HSEsol predicts that Cu2O in No. 224 has a computed minimum direct energy gap of 2.007 eV. When it is measured, the band gap is 2.1 eV (cuprite).
mBEEF gives Na3TeF in No. 221 (-1.6% biaxial strain in the (001) plane) an average volume per atom of 19.6 Å3/atom.
MACE-MPA-0+D3(BJ) (machine-learned potential) gives Ba2GaNbO6 in No. 139 (on the lattice of Sr2GaNbO6) (remark: without LO-TO splitting) a highest-frequency Γ mode without LO–TO splitting of 834 cm-1.
r²SCAN+D3(BJ) gives HfTiS2Se2 in No. 10 an average volume per atom of 22.2 Å3/atom.